First-principles data

DFT-r2SCAN predicts that Sc₃Ni₂Cu₅Zn₄ (R3̄m, #166) has an E_f of -0.3 eV atom⁻¹.
DFT-r2SCAN gives Th2IrS (R-3m) an E_f of -1.5 eV atom⁻¹.
HSE06+D3 gives PbFCl-type calcium hydride bromide an E_f of -1.5 eV atom⁻¹.
DFT-PBE gives CsPrCdTe₃ (Cmcm, #63) an E_f of -1.1 eV atom⁻¹.
r2SCAN+rVV10 gives PtBiSb (P213) an E_f of -0.4 eV atom⁻¹.
DFT-r2SCAN gives K₂NiH₆ (P3̄m1, #164) an E_f of -0.2 eV atom⁻¹.
In the lab, FeVO4 (P-1) shows a formation enthalpy of -277.72 kcal/mol (298 K). r2SCAN+U predicts that FeVO4 (Cmcm) has an E_f of -2.1 eV atom⁻¹.
DFT-r2SCAN gives terbium(III) hydroxide (P6₃/m, #176) an E_f of -2.0 eV atom⁻¹.
DFT-r2SCAN predicts that sodium trithiophosphate (Cmc2₁, #36) has an E_f of -1.4 eV atom⁻¹.
DFT-r2SCAN gives Ca₂MgP₂ (P2₁/c, #14) an E_f of -1.2 eV atom⁻¹.
DFT-r2SCAN predicts that Pd₃Br₂Cl₄ (C2/m, #12) has an E_f of -0.6 eV atom⁻¹.
Experiment gives SrB4O7 (orthorhombic, Pmn21) a formation enthalpy of -3332.6 kJ/mol (298 K). DFT-PBE gives SrB4O7 (P1) an E_f of -2.6 eV atom⁻¹.
DFT-r2SCAN gives LaYV₂O₈ (I4̄m2, #119) an E_f of -3.3 eV atom⁻¹.
r2SCAN+rVV10 gives Eu₃PI₃ (R3̄c, #167) an E_f of -1.7 eV atom⁻¹.
DFT-r2SCAN gives SrNi4CuSi3 (Cmcm) (no spin) an E_f of -0.5 eV atom⁻¹.
DFT-r2SCAN predicts that TlCr₅Te₈ (C2/m, #12) has an E_f of -0.5 eV atom⁻¹.